unimolecular rate theory on r2SCAN-D4//PBE0-D3(BJ) run on gaseous Ru(MeCp)2, 10 Pa in N2 carrier gas at 100 Pa (remark: the same calculation in ωB97M-V missed its lab check on main-group rates) finished: decadic logarithm of the maximum total rate coefficient for single-step unimolecular decomposition in s⁻¹ at 100 °C = -33.6, decadic logarithm of the maximum total rate coefficient for single-step unimolecular decomposition in s⁻¹ at 200 °C = -22.9, decadic logarithm of the maximum total rate coefficient for single-step unimolecular decomposition in s⁻¹ at 300 °C = -16.0, decadic logarithm of the maximum total rate coefficient for single-step unimolecular decomposition in s⁻¹ at 400 °C = -11.0, minimum possible temperature for the overall single-step unimolecular decomposition rate to reach 0.01 s⁻¹ = 715 °C
r2SCAN+rVV10 run on bilayer of α-In2Se3-type In2S3 (fourfold side down) in AbBcA AbBcA stacking, atomic planes listed from the bottom, A/B/C for anions and a/b/c for cations (remark: not checked against measurements; rough, as the gap is nearly or fully closed; a layer's own planes slip at some shifts, so it may keep its form only by symmetry) finished: energy relative to AbBcA BcCaB stacking = 88.58 meV per unit cell, perpendicular distance between facing atomic planes of neighbouring layers = 3.787 Å, out-of-plane potential difference (top minus bottom, in vacuum) = -3161.0 mV
LAK on r2SCAN geometries run on non-crystalline In–Ga–Zn oxide with [In]:[Ga]:[Zn] = 2:2:1, Ga atom (bonded to 5 O at 1.87 to 2.09 Å), pristine, quenched model 7 (remark: such values missed their lab check; a learned potential made the glass) finished: C_Q (e²qQ/h) of ⁷¹Ga = -21.5 MHz
r2SCAN+rVV10 run on unsupported 6-cation-layer (010) slab cleaved from ferroelectric o-Hf0.5Zr0.5O2 (Pca21), P ∥ c, alternating Hf/Zr planes, 1 O_ads (peroxo) per face per 27 Å² (remark: not checked against measurements) finished: mean bond length of peroxide O bound to 2 cations (at the face with the lower vacuum level) = 2.23 Å, mean Bader charge of peroxide O bound to 2 cations (at the face with the lower vacuum level) = -0.69 e